With rev-vdW-DF2, we obtain for CoPbH₃ [Cmcm, orthorhombic] a crystallographic density D_x of 7.897 g/cm^3, a nearest-neighbor distance averaged over all atoms of 1.491 angstrom, a unit-cell edge length a of 3.284 angstrom, a cell parameter along the b axis of 13.91 angstrom, a cell length c of 4.956 angstrom and a ⟨d_NN⟩ (Pb site, 3-fold coordination) of 2.493 angstrom. Calculations on Sr₂SnTiO₆ [P4/mmm, tetragonal] with GGA-PBEsol yield a crystallographic density D_x of 5.774 g/cm^3, a nearest-neighbor distance averaged over all atoms of 2.120 angstrom, a unit-cell edge length a of 3.984 angstrom, a cell length c of 7.933 angstrom and a ⟨d_NN⟩ (Sn site, 6-fold coordination) of 2.013 angstrom. With rVV10, we obtain for SnSTe [P-6m2] a crystallographic density D_x of 5.504 g/cm^3, a nearest-neighbor distance averaged over all atoms of 2.911 angstrom, a unit-cell edge length a of 3.711 angstrom, a cell length c of 28.17 angstrom and a ⟨d_NN⟩ (Sn site, 6-fold coordination) of 3.012 angstrom. With GGA-PBEsol, we obtain for P₂Se₅ [Fdd2, orthorhombic] a crystallographic density D_x of 3.848 g/cm^3, a nearest-neighbor distance averaged over all atoms of 2.167 angstrom, a unit-cell edge length a of 10.12 angstrom, a cell parameter along the b axis of 22.52 angstrom, a cell length c of 6.920 angstrom and a mean radius of the first coordination shell around the selenium site of 2.256 angstrom.